bare anatase TiO2(101), surface Ti atom (bonded to 5 O; 4.5 Å below the adsorbate-free surface's top heavy atom) beside reacted XeF2 (split into Xe (with no bond to the surface) and 2 × F (on Ti)), coverage 0.86 per nm² | PBEsol ΔSCF on r2SCAN+rVV10 geometries (remark: its lab check passed, but had no case like this; its calibration, in a metal, may not carry over; other products may be lower; less sure for a transition metal in a compound) | Ti 2p3/2 binding energy (referenced to the vacuum level of the adsorbate-free surface, calibrated to one measured line): 462.80 eV